First-principles data

C3H6F3O3SSe2 (P-1) by HSE06 hybrid DFT -> computed Eg^dir 1.93 eV, computed band gap in the presence of spin-orbit coupling 1.94 eV
ZrTi5Mn4 (P4/mmm) by r2SCAN meta-GGA -> net spin moment 0.25 Bohr magnetons per atom